SrGa2S4 [I422] by DFT-HSE06 -> theoretical minimum direct band gap 4.088 eV, harmonic average of the effective mass of holes over crystal directions 0.824 m₀